Simulation summary

- K2NaInP2 [Ibam]: r²SCAN shear elastic modulus 16 GPa, Young's modulus E 39 GPa
- Rb2MgGeTe4 [I-42m]: r²SCAN formation energy -0.9 eV/atom
- Mn3CoRu9 [P1]: r²SCAN maximum local magnetic moment 3.55 μB, μ_0M 0.00 T, absolute value of the spin polarization at E_F 0.00 %, FM stabilisation energy against the most favourable competing order -107 meV per magnetic atom
- La3ScO6 [R-3]: r²SCAN volume 16 Å³/atom